Cs2NaInH6 [Fm-3m], at 4.5 GPa
functional: PBEsol+D3(BJ)-ATM
remark: without LO-TO splitting
highest optical phonon frequency at Γ: 1499 1/cm

TeBr3 [Cm]
functional: PET-OMat-S+D3(BJ) (machine-learned potential)
remark: without LO-TO splitting
highest optical phonon frequency at Γ: 221 1/cm

monoclinic copper germanium sulphide, biaxial ε_∥ = -1.5%, (001) plane
functional: r2SCAN meta-GGA
remark: without LO-TO splitting
highest optical phonon frequency at Γ: 411 1/cm

Au3AsTe4 [I-42m], cell parameters taken from Cu3AsTe4
functional: DFT (PBEsol)
remark: without LO-TO splitting
highest optical phonon frequency at Γ: 231 1/cm

ordered Ga0.5Al0.5O [R-3m], -2.4% axial strain in the [1-100] direction
functional: HSE06 hybrid DFT
remark: without LO-TO splitting
highest optical phonon frequency at Γ: 739 1/cm

ordered AuBr0.5I0.5 [P-42_1m], -1% axial strain in the [110] direction
functional: r2SCAN+D3(BJ)
remark: without LO-TO splitting
highest optical phonon frequency at Γ: 227 1/cm

ordered In0.25Ga0.75P0.25Sb0.5As0.25 [Pmm2], -3% axial strain in the [001] direction
functional: HSE06 hybrid DFT
remark: without LO-TO splitting
highest optical phonon frequency at Γ: 319 1/cm

ordered In0.2Ga0.6Al0.2Sb [R3m]
functional: DFT (PBEsol)
remark: without LO-TO splitting
highest optical phonon frequency at Γ: 315 1/cm